First-principles data

formula; symmetry; theory; result
ReAlSi; I4mm; DFT-r2SCAN; "density 9.92 g/cm³; cohesive energy 5.78 eV/atom"
Ca₄Ti₄O₁₁; P1; r2SCAN+U; "density 3.87 g/cm³; energy above competing phases 72 meV/atom"
CaHg5In2; I4/mmm; DFT-r2SCAN; "density 10.54 g/cm³; energy above competing phases 7 meV/atom; states at Fermi level 0.36 per eV per atom"
SrTa2Os2; I4/mmm; DFT-r2SCAN; "density 13.02 g/cm³; energy above competing phases 171 meV/atom; cohesive energy 6.88 eV/atom; states at Fermi level 0.78 per eV per atom"
BiScS3; Pnma; r2SCAN+rVV10; "density 5.01 g/cm³; energy above competing phases 8 meV/atom; cohesive energy 4.51 eV/atom"
CuMnInSe₃; P-4; r2SCAN+rVV10; "density 5.36 g/cm³; energy above competing phases 12 meV/atom; cohesive energy 3.71 eV/atom"
Ta₂Pd₃Se₈; Pbam; DFT-r2SCAN; "density 7.12 g/cm³; energy above competing phases -47 meV/atom; cohesive energy 4.44 eV/atom"
Er₂NiS; R-3m; DFT-r2SCAN; "density 8.54 g/cm³; energy above competing phases 117 meV/atom; states at Fermi level 0.61 per eV per atom"
AgCuSe2; C2/m; r2SCAN+rVV10; "density 6.86 g/cm³; energy above competing phases 12 meV/atom; cohesive energy 3.31 eV/atom; states at Fermi level 0.28 per eV per atom"
Ti2BN; Cmcm; r2SCAN+rVV10; "density 4.99 g/cm³; energy above competing phases 18 meV/atom; cohesive energy 6.71 eV/atom; states at Fermi level 0.34 per eV per atom"
Y₄P₂Cl₃; P-3m1; vdW-DF-cx; "density 4.14 g/cm³; energy above competing phases 38 meV/atom; states at Fermi level 0.36 per eV per atom"
Ta3C2; P-3m1; DFT-r2SCAN; "density 14.75 g/cm³; energy above competing phases 24 meV/atom; cohesive energy 8.51 eV/atom; states at Fermi level 0.27 per eV per atom"